Compound & System & Method & Remark & E_vac(P+ face) − E_vac(P− face) [eV] \\
\hline
Pca2_1 HfO2 (101) slab in vacuum (8 cation layers) & polarization along c, HF adsorbed on both sides, 3 per side per 36 Å² surface cell & PBEsol on r2SCAN+rVV10 geometries & not checked against measurements; it may have no barrier to the lower form; sensitive to the arrangement of H; only metastable & -2.25 \\